Computed values

compound & case & theory & remark & thermochemical onset at 0 K [eV] \\
\hline
the gas-phase dissociative ionization e⁻ + Bi(NH2)2 → Bi(NH2)⁺ + NH2 + 2 e⁻ & - & r²SCAN-D4//ωB97X-D3(BJ) & not checked against measurements & 9.25 \\
gas-phase dissociative electron attachment e⁻ + RhMe(CO)2 → Rh(CO)2 + CH3⁻ & - & r²SCAN-D4//ωB97X-D3(BJ) & not checked against measurements & 2.32 \\
the gas-phase dissociative ionization e⁻ + Nb(vinyl)Cl4 → Nb(vinyl)Cl3⁺ (rearranged) + Cl + 2 e⁻ & - & ωB97M-V//ωB97X-D3(BJ) & not checked against measurements & 10.38 \\
the gas-phase dissociative electron attachment e⁻ + B(iPr)Cl2 → B(iPr)Cl + Cl⁻ & - & ωB97M-V//ωB97X-D3(BJ) & not checked against measurements & 1.72 \\
the gas-phase dissociative electron attachment e⁻ + YCl3(NH3) → YCl3⁻ + NH3 & - & ωB97M-V//ωB97X-D3(BJ) & not checked against measurements & 0.02 \\
the gas-phase dissociative electron attachment e⁻ + Ru(allyl)(CO)3 → Ru(allyl)(CO)2⁻ + CO & - & B2GP-PLYP-D3(BJ)//ωB97X-D3(BJ) & not checked against measurements & -0.88 \\
the gas-phase dissociative electron attachment e⁻ + MeC≡CMe → CH3CC + CH3⁻ & parent molecule: 2-butyne & r²SCAN-D4//ωB97X-D3(BJ) & not checked against measurements & 5.27 \\
gas-phase dissociative ionization e⁻ + AlMe2(NHMe) → AlMe(NHMe)⁺ + CH3 + 2 e⁻ & - & PBE0-D3(BJ)//ωB97X-D3(BJ) & not checked against measurements & 9.80 \\
gas-phase ion-pair formation e⁻ + tBuCOOH → CH3C(CH2)(CH3)C(O)OH⁺ (rearranged) + H⁻ + e⁻ & parent molecule: pivalic acid & ωB97M-V//ωB97X-D3(BJ) & not checked against measurements & 10.20 \\
free-electron attachment to vapor-phase AlCl(NH3) releasing one chlorine atom and leaving Al(NH3)⁻ as a loosely bound adduct of its fragments & - & ωB97M-V//ωB97X-D3(BJ) & not checked against measurements & 5.23 \\
the gas-phase dissociative ionization e⁻ + AsH2(OSiMe3) → AsH(OSiMe3) + H⁺ + 2 e⁻ & - & CCSD(T)//ωB97X-D3(BJ) & not checked against measurements & 16.53 \\
dissociative electron attachment to gas-phase SnFCl yielding Cl⁻ and SnF & - & r²SCAN-D4//ωB97X-D3(BJ) & not checked against measurements & 0.52 \\
gas-phase electron-impact dissociative ionization e + CF$_3$CH=CHCF$_3$ → CF$_3$CHCHCF$_2$⁺ + F + 2e & parent molecule: (E)-1,1,1,4,4,4-hexafluoro-2-butene & B2GP-PLYP-D3(BJ)//ωB97X-D3(BJ) & this method's mean absolute error is over its lab check's limit & 12.94 \\
reaction TaF$_5$(NH$_3$)(g) + e⁻ → TaF$_4$(NH$_3$)⁺(g) + F(g) + 2e⁻ & - & ωB97M-V//ωB97X-D3(BJ) & not checked against measurements & 12.77 \\
gas-phase dissociative electron attachment e⁻ + RhCp → Rh⁻ + Cp & - & r²SCAN-D4//ωB97X-D3(BJ) & not checked against measurements; an atom's spin-orbit lowering may be too small & 2.11 \\
reaction CHF$_2$I(g) + e⁻ → CHFI⁺(g) + F(g) + 2e⁻ & - & PBE0-D3(BJ)//ωB97X-D3(BJ) & - & 13.01 \\